Computed values

[HSE06] BaLa₃Pd (I4mm): calculated band gap = 0.00 eV